Computed values

Q: What does GW (G0W0 from PBE) give for Na2ClBr [R-3m] (+2% biaxial strain in the (10-10) plane)?
A: The calculated band gap is 6.7 eV.